First-principles data

When Ca2TeF2 in P-3m1 (-1.5% biaxial strain in the (11-20) plane) is calculated with vdW-DF2, the m_e* is 0.49 mₑ.
In the lab, unstrained ZnO (phase not stated) shows a refractive index of 1.99 (powder, pigment, direction-averaged). When zinc-blende ZnO (applied [110]–[001] shear of +2.25%) is calculated with DFT (PBEsol), the optical absorption threshold at 10 per micron is 2.224 eV, the reflectance (589 nm) is 14.45 %, the 589 nm refractive index is 2.106, the Im(ñ) at 589 nm is 0.447, the 193 nm refractive index is 2.053 and the Im(ñ) at 193 nm is 0.612.
We ran optB88-vdW on Fe₂Ta in #227 and found that its average DOS within approximately ±0.2 eV of the Fermi level is 1.338 states/eV per atom, its spin polarization near E_F is -18.44 % and its largest on-site spin moment is 1.351 μB.
When C₄H₄GaI₃N₂ in #2 (under biaxial strain of +1.6% in the (001) plane, other dimensions fixed) is calculated with r2SCAN+D3(BJ), the mean nearest-neighbour (NN) spacing is 1.496 Å, the minimum distance from H to its nearest neighbors is 1.082 Å and the maximum distance from H to its first-shell neighbors is 1.084 Å.